Calculated properties

formula	symmetry	method	energy of formation [eV per atom]
AlC2GeNb4	P-6m2	r2SCAN+D3(BJ)-ATM	-0.6